Simulation summary

1. cubic gallium phosphide, vacancy-cadmium pair (V_{P}–Cd_{Ga}), charge +2, atom: Ga with 3 P at 2.29 to 2.30 Å, 2.9 Å from the defect: HSE06 ΔSCF on r2SCAN geometries (remark: such values missed their lab check, which had only other elements; one k-point can split like atoms by about 0.3 eV) Ga 2p binding energy shift with respect to the pristine bulk 1.29 eV
2. amorphous Ga-Zn oxide (Ga:Zn = 2:1), Zn atom (bonded to 4 O; 3.42 Å from the defect) at an O vacancy (charge 0; the missing O was bonded to 3 Ga; nearest metals Ga at 1.4 Å, Ga at 1.6 Å, Ga at 2.0 Å, Zn at 3.4 Å and Ga at 3.5 Å): LAK on r2SCAN geometries (remark: such values missed their lab check; a learned potential made the glass; the sign means little, as η is near 1) ⁶⁷Zn quadrupole coupling constant (C_Q) -19.7 MHz
3. monoclinic ZrO2 (P21/c), Al on Zr's site next to interstitial H, charge -1, spin 1/2, about C1 symmetry, nucleus: O with 4 Zr at 2.16 to 2.28 Å, 2.18 Å from the atom with the most spin: r2SCAN on HSE06 geometries (remark: this charge is never the stable one; the sign means little, as η is near 1) ¹⁷O quadrupolar coupling constant C_Q 0.42 MHz
4. cubic boron nitride, tin interstitial (Sn_{i}), lowest-energy structure on the migration pathway: r2SCAN (remark: a rival form or path lies close; not checked against measurements) relaxation volume at charge +2, Fermi level at the top of the valence band 27.2 Å³, relaxation volume in charge state +2 with the Fermi level at the conduction band minimum 28.3 Å³
5. amorphous InGaZnO_x (In/Ga/Zn molar ratio 1/2/1), O atom (neighbours Ga at 1.88 Å (which has 4 O), In at 2.07 Å (4 O), Zn at 2.09 Å (4 O), Ga at 2.11 Å (5 O); 2.47 Å from the defect) at an O vacancy (charge +2; the missing O was bonded to 2 In, 1 Ga and 1 Zn; nearest metals Ga at 2.1 Å, In at 2.3 Å, Zn at 2.6 Å, In at 3.1 Å and Zn at 3.3 Å): r2SCAN (remark: not checked against measurements; a learned potential made the glass; without the cell's charged background, about 0.2 eV higher per unit of positive charge; with the core hole its sign may differ) initial-state O 1s binding energy relative to the average for oxygen in the defect-free film 0.85 eV, initial-state O 1s core-level binding energy shift relative to the same atom in the defect-free structure 0.63 eV
6. interstitial H in amorphous In-Ga-Zn oxide (In:Ga:Zn = 3:1:2), 168-atom sample no. 3: DD-PBE0 + transition-state theory with r2SCAN prefactors (remark: a learned potential made the glass; the activation energy is too high, to judge by measurements; corrected for the glass's own relaxation) activation energy for defect diffusion (charge +1, 100–400 °C) 1.29 eV, log D_0 (base 10, D_0 in cm²/s) from the Arrhenius relation D = D_0 exp(-E_a/kT), q = +1, 100 to 400 °C -1.0
7. c-C(O)CHCHCHCHCH/Rh(100): rev-vdW-DF2 shortest O-Rh distance (adsorbate O, surface Rh) 2.28 Å, shortest C-Rh distance (adsorbate C, surface Rh) 2.08 Å, oxygen–carbon bond length in the adsorbate 1.35 Å, r_max(C–C), adsorbate-internal bonds 1.46 Å
8. PH3 adsorbed on hydroxylated α-Al2O3(1-102), with 4.1 terminal OH and 4.1 bridging OH per nm², 0.82 intact molecules per nm²: r2SCAN+rVV10 deformation energy of the substrate 0.32 eV, adsorbate deformation energy 0.09 eV, interaction energy between the deformed adsorbate and the deformed surface -1.36 eV, E_ads,nl (nonlocal dispersion part of the adsorption energy) -0.22 eV, change in zero-point energy upon adsorption 0.12 eV, ω_max of the adsorbate (harmonic) 2515 1/cm
9. reaction H2* → 2 H* on Al/Rh-terminated RhAl(110) precovered with 8.9 CH3 per nm², lateral cell area: 1.01 nm²: harmonic transition-state theory on optB88-vdW//rev-vdW-DF2 (remark: the same calculation in rev-vdW-DF2 missed its lab check on clean surfaces' barriers; getting through the layer probably has a higher barrier) log10 of the forward rate constant in s⁻¹ at 200 °C 7.1, log10 of the forward rate constant in s⁻¹ at 300 °C 7.5, log10 of the forward rate constant in s⁻¹ at 400 °C 7.9, log10(k_rev/s⁻¹) at 300 °C, per site at unit coverages 11.1, log10 of the probability of reaction per impinging gas molecule at 300 °C, provided the layer does not block it -4.0
10. F located at the Σ7 (0001) twist grain boundary of hcp Ru, solute at its minimum-energy site, area per solute 1.33 nm²: r2SCAN r_min(F–Ru) measured from the solute 2.08 Å, Bader partial charge of the F impurity atom -0.71 e, V_Voronoi of the F solute 14.7 Å³
11. lanthanum–rhenium neutral-atom pair in isolation, lowest electronic state found, head-on collision, vs. center-of-mass energy: scalar-relativistic LDA (remark: not checked against measurements; lacks spin-orbit coupling, which matters here) r_min(E = 1 eV) 1.742 Å, r_min(E = 3 eV) 1.700 Å, r_min(E = 10 eV) 1.599 Å, r_min(E = 30 eV) 1.445 Å, r_min(E = 100 eV) 1.225 Å, r_min(E = 300 eV) 1.003 Å
12. bare (10-10) face of GaN, N atom (bonded to 2 C and Si, and to Ga of the surface) of intact adsorbed SiMe3(NMe2), θ = 1.01 nm⁻²: PBEsol ΔSCF on r2SCAN+rVV10 geometries (remark: its lab check passed, but had no case like this; at best metastable, as a reacted form is lower) binding energy E_b of the nitrogen 1s level with respect to the vacuum level of the surface without adsorbates (calibrated to one measured line) 404.85 eV, N 1s binding energy shift relative to the substrate peak 2.77 eV
13. wet-etch step in which aqueous F⁻ breaks the Ge-N bond of GeF3-NH2 (a surface cluster model of surface-oxidized germanium nitride), 3 additional explicit water molecules, 1 M etchant, associative mechanism: ωB97M-V/SMD//B3LYP-D4 (remark: this method missed its lab check) electronic energy of the fourth transition state relative to the separated reactants (Ge-F forms) -117.0 kJ/mol, E(adduct INT4) − E(separated reactants) -188.5 kJ mol⁻¹, ΔE_elec of TS5 (Ge-N bond rupture) relative to infinitely separated reactants -107.0 kJ mol⁻¹, electronic energy of the post-reaction complex with respect to the separated reactants -177.6 kJ mol⁻¹
14. NbSi2 (P6222), H trapped at a vacancy of Nb, H next to 2 Si and 1 Nb, including the vacancy's formation, H taken from H2 gas, removed Nb referred to the pure element: RPBE on rescaled r2SCAN geometries (remark: not checked against measurements) solution energy without ZPE correction 4.01 eV, E_sol incl. r2SCAN ZPE 4.06 eV
15. the aqueous cleavage of the Si-O bond of Si(OSiH3)2(OH)-OSiH3 (a cluster model of SiO2) by NH2O⁻, 3 further explicit waters, etchant at 1 mol/L, associative path: ωB97M-V/SMD//B3LYP-D4 (remark: this method missed its lab check) ΔG(IM2) relative to isolated reactants (adduct, T = 25 °C) 17.5 kJ mol⁻¹
16. reaction MoH2(EtCp)2* → MoH2(EtCp)* + (EtCp)* on Mo(110) precovered with 9.1 O per nm², lateral cell area: 1.75 nm²: harmonic transition-state theory on RPBE//rev-vdW-DF2 (remark: an adsorbate's ring lies on the surface, and has nearly left its metal; may be too fast, as any rise to the separated fragments isn't counted) log10 of the forward rate constant in s⁻¹ at 200 °C 10.2, log10 of the forward rate constant in s⁻¹ at 300 °C 10.5, log10 of the forward rate constant in s⁻¹ at 400 °C 10.8